DFT results

formula	symmetry	case	experiment	functional	remark	result
monoclinic Be3Te2S	Cc	-	-	DFT-PBEsol	-	average high-frequency dielectric constant 7.130; polarization-averaged long-wavelength refractive index 2.670
wurtzite MgTe	P63mc	neutral Te interstitial, 36-atom cell, Mg-rich	-	DFT-PBE	-	ΔEf 3.2 eV
cubic Fe(111) slab	Fm-3m	5.9 Å thick film	Fe (Im-3m): mean surface energy = 2.1 J/m² (generally measured just below the melting point)	PW91	doubtful: it includes the strain energy of another functional's geometry	surface formation energy 2.6 J/m²
orthorhombic TlI	Cmcm	two-dimensional structure, thickness 1 layer	TlI (Cmcm): ionisation energy = 5.6 eV (photoelectric emission)	DFT (LDA)	-	ionization potential 5.5 eV